DFT results

At the r2SCAN+rVV10 level, the reaction GeH2(g) + Cl* → GeH2Cl* (insertion in a surface bond) at a surface Si atom on Cl/Si(001)-(2×1) (2.36 nm² cell) (remark: not checked against measurements) shows a barrier height referenced to the adsorbed state of 0.03 eV, a saddle-point energy relative to the separated reactants of -0.44 eV, an activation energy of the reverse reaction of 1.44 eV and an overall energy barrier (largest rise from any state to a later one) of 0.03 eV.
At the rev-vdW-DF2//r2SCAN+rVV10 level, the reaction Sn (adatom) + Al (top layer) → Sn (top layer) + Al (adatom) (an adatom's exchange into the top layer) on clean AlAs(110) (1.36 nm² cell) (remark: not checked against measurements; a structure isn't fully relaxed) shows a forward reaction barrier, Ea,fwd of 1.43 eV and an activation energy of the reverse reaction of 0.88 eV.
According to r2SCAN+rVV10, the reaction Br* + H* → HBr (ligand's removal by adsorbed hydrogen; following HBr → Br* + H*) on clean molybdenum (110) surface (1.12 nm² cell) (remark: not checked against measurements; no saddle was found) has a forward reaction barrier, Ea,fwd of 3.35 eV.
At the rev-vdW-DF2 on r2SCAN+rVV10 geometries level, the reaction Si-O + NH3 → Si-NH2 + H-O of one molecule with one Si-O bond in glassy MgSiO3 (at one 1.62 Å bond picked as typical, with the attacked Si bonded to 4 O, and the leaving O to 1 Si and 3 Mg at angles of 80°, 128° and 139° to the bond) (remark: barely checked against measurements; a learned potential made the glass; other bonds change too; probably about 0.2 eV too low, to judge by coupled cluster on molecules; the search is unsure in glasses with a metal; the highest of 3 saddles; includes the molecule's move from another atom, where it may react more easily) shows an activation energy Ea from the lowest-energy pre-reaction state at the bond of 1.53 eV.
At the RPBE//r2SCAN+rVV10 level, the reaction Cl* + H* → HCl(g) (recombinative desorption) at two neighbouring top atoms (C-Cl and C-H) on 4H-polytype SiC(000-1) otherwise covered by H (0.98 nm² cell) (remark: r2SCAN+rVV10 missed its lab check on barriers; its electronic state is in doubt; the saddle may be that of another motion) shows a forward reaction barrier, Ea,fwd of 3.09 eV and a reverse barrier from an intermediate of 0.01 eV.
At the r2SCAN+rVV10 level, the reaction O-H* + MoO2Cl2 → O-MoO2Cl* + HCl (first ligand exchange) on amorphous InGaZnO4 with 6.9 OH per nm² (1.16 nm² cell) (remark: this method missed its lab check on barriers; one patch of a glass that a learned potential made) shows a barrier height referenced to the adsorbed state of 0.75 eV, a saddle-point energy relative to the separated reactants of -1.10 eV, an energy barrier of the reverse surface reaction, from adsorbed products of 0.24 eV and an overall energy barrier including desorption (largest rise from any state to a later one) of 0.85 eV.
At the ωB97M-V//r2SCAN+rVV10 with a CCSD(T) cluster correction level, the reaction Si-H* + GaMe3 → Si-GaMe2* + CH4 (ligand exchange on a hydrogen-ended surface) on Si0.5Ge0.5(100)-(2×1):H surface (one H per dimer atom) (1.22 nm² cell) (remark: not checked against measurements; one random arrangement of the alloy) shows a barrier height referenced to the adsorbed state of 1.33 eV, a saddle-point energy relative to the separated reactants of 0.78 eV, an energy barrier of the reverse surface reaction, from adsorbed products of 1.91 eV and an overall energy barrier including desorption (largest rise from any state to a later one) of 1.33 eV.
According to optB88-vdW//r2SCAN+rVV10, the reaction imidazole → N2C3H3* + H* (by N-H scission) on amorphous Al2O3 with 7.2 OH/nm² (1.11 nm² cell) (remark: r2SCAN+rVV10 missed its lab check on barriers; one patch of a glass that a learned potential made; the slab has a lower form) has a surface reaction barrier starting from the adsorbed state of 1.84 eV and an ETS − E(separated reactants) of 0.25 eV.